According to LC-ωPBE-D3(BJ)/SMD//B3LYP-D4, the breaking of the Si-N bond by HF<sub>2</sub>⁻(aq) in SiN_x modeled as the cluster SiF<sub>3</sub>-N(SiH<sub>3</sub>)<sub>2</sub> (6 further explicit waters, etchant at 1 mol/L, associative path) (remark: this method missed its lab check; no saddle was found, so a constrained structure stands in for it) has a free energy of the Si–F bond-forming transition state TS1 relative to the isolated reactants at 25 °C of 39.0 kJ mol⁻¹.
At the HSE06 on r2SCAN geometries level, a Ga atom (bonded to 5 O at 1.87 to 2.13 Å) in indium gallium oxide (amorphous, 1 In per 5 Ga) (defect-free, quenched sample 5) (remark: such values missed their lab check; a learned potential made the glass) shows a ⁷¹Ga C_Q of -12.1 MHz.
At the r2SCAN+rVV10 level, RuCp2 adsorbed on GaAs(100)-(2×2), ending in As dimers with one H each (coverage 0.78 per nm², intact) shows a surface deformation energy of 0.00 eV, an adsorbate deformation energy of 0.01 eV, an interaction energy (E<sub>int</sub>) of the distorted fragments, adsorbate and surface of -0.65 eV and an E<sub>ads</sub>,nl (nonlocal dispersion part of the adsorption energy) of -0.48 eV.
According to optB88-vdW//rev-vdW-DF2, OH on Si-terminated Mo<sub>3</sub>Si(110) with 17.7 preadsorbed Si atoms per nm² (1.35 nm² cell) (remark: the same calculation in rev-vdW-DF2 missed its lab check on clean surfaces; the search may have missed a lower arrangement of the layer) has a formation energy with H<sub>2</sub>O(g) and H<sub>2</sub>(g) as reference states of -1.17 eV and a ΔE<sub>ads</sub> relative to the clean surface (positive = weaker adsorption) of -0.31 eV.
According to HSE06 hybrid DFT, S on Ge's site next to interstitial O in diamond-cubic Ge in Fd-3m (at the measured lattice, charge +1, spin 1/2, about C1 symmetry, nucleus: Ge with 4 Ge at 2.43 to 2.45 Å, 2.43 Å from the atom with the most spin) has a net spin within the atom's Voronoi cell of 0.041 electrons, a s-projected spin magnetization within the atom's PAW sphere of 0.002 electrons, a p contribution to the site's PAW-sphere spin magnetisation of 0.009 electrons and an atomic d spin population ρ<sub>d</sub> (PAW sphere) of 0.004 electrons.
At the DFT (PBEsol) level, diffusion of the pair of substitutional S and a vacancy on Si sites along the coincidence interface of tetragonal MoSi2(110) with Si-terminated 3C-SiC(111) (matched at 4:9 surface cells, rotated by 0.1°, SiC strained by -2% and -2.3%) (remark: the same calculation in r2SCAN missed its lab check; an idealized interface) shows a barrier height for diffusive migration along [-111] of 2.05 eV, a migration barrier in the plane, perpendicular to [-111] of 2.05 eV, a lowest-direction migration energy relative to bulk of 0.93 eV and a migration barrier in the easiest direction minus the bulk's, plus the segregation energy of -0.70 eV.
According to HSE06 hybrid DFT, Ga<sub>Al</sub>–O<sub>N</sub> in aluminum nitride (charge 0, spin 1/2, about Cs symmetry, nucleus: O with 3 Al at 1.81 to 1.83 Å, part of the defect, 2.51 Å from the atom with the most spin) (remark: this charge is never the stable one) has a p contribution to the site's PAW-sphere spin magnetisation of 0.086 electrons.
According to harmonic transition-state theory on rev-vdW-DF2, HfHCl<sub>2</sub>(ads) → HfHCl(ads) + Cl(ads) on HfN(100) with mixed Hf/N termination (remark: this method missed its lab check on barriers) has a base-10 logarithm of the forward reaction rate constant in s⁻¹ at 200 °C of 5.0, a base-10 logarithm of the forward reaction rate constant in s⁻¹ at 300 °C of 6.3, a base-10 logarithm of the forward reaction rate constant in s⁻¹ at 400 °C of 7.3 and a common logarithm of the rate constant of the back reaction in s⁻¹ per site, at 300 °C and unit coverages of 8.6.